First-principles data

Formula  Symmetry  Functional  Remark  E_f [eV per atom]
ZrRuAl2  F-43m  vdW-DF-cx  -  -0.52
Cu3Ni2  R-3m, rhombohedral  LDA  doubtful: it includes the strain energy of another functional's geometry  0.02
AgGaSc  P-6m2, hexagonal  PET-MAD-S 1.6 (machine-learned potential)  -  -0.49
CsMgRhCl6  P312  GGA-PBEsol  -  -1.44
BeCdHg3S5  R3m  GGA-PBEsol  -  -0.38
YSc2AlN4  Pmmm  rev-vdW-DF2  doubtful: it includes the strain energy of another functional's geometry  -1.78
CuO2Rb5Te  P4/mmm, tetragonal  GGA-PBEsol  -  -1.05
Zr2N  P-31m  r²SCAN-L  doubtful: it includes the strain energy of another functional's geometry  -1.29
B4CaV  P6/mmm, hexagonal  r²SCAN  -  -0.52
GaPt5  Cmmm, orthorhombic  LDA  doubtful: it includes the strain energy of another functional's geometry  -0.27
ZrV2N  P4/nmm  rSCAN  doubtful: it includes the strain energy of another functional's geometry  -0.98
Be2F5Rb  C2, monoclinic  r²SCAN  -  -3.44
Cs2PdSe2  Immm, orthorhombic  WC  -  -0.91
Cr4GaPdS8  F-43m, cubic  r²SCAN  -  -0.94
AlCu4InSc6  I4/mmm, tetragonal  vdW-DF3-opt2  -  -0.36
NaSnAs  R3m  LDA  -  -0.31
Be2Si2Bi3Sb  C2  r²SCAN+D3(BJ)  doubtful: it includes the strain energy of another functional's geometry  0.23
Cd3LiO4Tl  Cm, monoclinic  r²SCAN  -  -1.20
AgIn2Pt  P4/mmm, tetragonal  PET-MAD-S 1.6 (machine-learned potential)  doubtful: it relaxed to a cell whose proportions differ from the given one's by over 8%  -0.24
B4P2AsSb  Pmm2  PET-MAD-S 1.6 (machine-learned potential)  -  -0.11
ordered Zr2Sn0.75Ge0.25  P422, tetragonal  LDA  doubtful: it includes the strain energy of another functional's geometry  -0.55
CNTa2Ti2  Imm2, orthorhombic  r²SCAN  -  -0.92
SrRuIrAs2  I-4m2  rev-vdW-DF2  -  -0.63
N4NbTaV2  Pmm2, orthorhombic  r²SCAN  -  -1.31